DFT results

alpha-trisilicon tetranitride, oxygen substituting for nitrogen, at the 6c position, 3 × Si at ⟨d⟩ = 1.73 Å | DD-RSH-CAM (remark: this charge state isn't settled) | O–Si nearest-neighbour bond length for charge -3 1.82 Å | magnitude of the O displacement from its lattice site for defect charge -3 1.60 Å